Calculations on the aqueous cleavage of the Si-H bond of SiH(SiH3)2-H (a cluster model of silicon) by HO2⁻ (keeping its O-O bond) (microsolvated by 3 extra waters, 1 mol/L etchant, associative route) with PBE0-D3(BJ)/SMD//B3LYP-D4 (remark: this method missed its lab check) yield a Gibbs energy of activation at 25 °C taken as the largest increase from the reactants or any preceding minimum of 65.6 kJ/mol and a log10 of the per-bond transition state theory rate in s⁻¹ at 25 °C in 1 M etchant of 1.3.
Calculations on the splitting of Zn(OH)(H₂O)₂-OZn(OH)(H₂O)₂ at the Zn-O linkage by aqueous HCl etchant (cluster model for IGZO, ITO and other In, Ga, Zn or Sn oxides) (via initial addition of the incoming ligand to the metal, 1 M etchant as a preformed complex, 3 added explicit waters) with ωB97M-V/C-PCM//B3LYP-D4 (remark: this method missed its lab check; the metal has fewer neighbors than in many solids, so may react far more easily than its film; the metal may hold too few waters; ωB97M-V's barriers on metals are below measured ones; forms with a further bridge, which can be much lower, were left out) yield a Gibbs energy of activation at 25 °C taken as the largest increase from the reactants or any preceding minimum of 43.2 kJ/mol and a log₁₀(k_TST/s⁻¹) per bond (25 °C, [preassociated etchant] = 1 M) of 5.2.
Calculations on the breaking of the Si-O bond in a cluster model of SiO₂, Si(OH)₃-OSiH₃, on reaction with HF₂⁻ in the aqueous phase (no further explicit waters, etchant at 1 mol/L, associative path) with LC-ωPBE-D3(BJ)/SMD//B3LYP-D4 (remark: this method missed its lab check; with so few waters the separated reactants lie too high, so the etchant seems too reactive) yield a Gibbs energy of activation at 25 °C taken as the largest increase from the reactants or any preceding minimum of 39.3 kJ/mol and a log10 of the per-bond transition state theory rate in s⁻¹ at 25 °C in 1 M etchant of 5.9.
Calculations on the aqueous cleavage of the Si-O bond of SiF3-OSi(OH)3 (a cluster model of SiO2) by water (helped by H3PO4) (3 further explicit waters, etchant at 1 mol/L, associative path) with ωB97M-V/C-PCM//B3LYP-D4 (remark: this method missed its lab check) yield a Gibbs energy of activation at 25 °C taken as the largest increase from the reactants or any preceding minimum of 48.9 kJ/mol and a log10 of the per-bond transition state theory rate in s⁻¹ at 25 °C in 1 M etchant of 4.2.